At the DFT-r2SCAN level, CsTeClF6 (space group R3m) shows a D_calc of 3.11 g cm⁻³, an energy relative to the most stable decomposition products of 62 meV per atom and an E_coh of 3.21 eV/atom. At the DFT-r2SCAN level, RbNaSiF₆ (space group F4̄3m) shows a magnetization M of 0.00 μB/atom.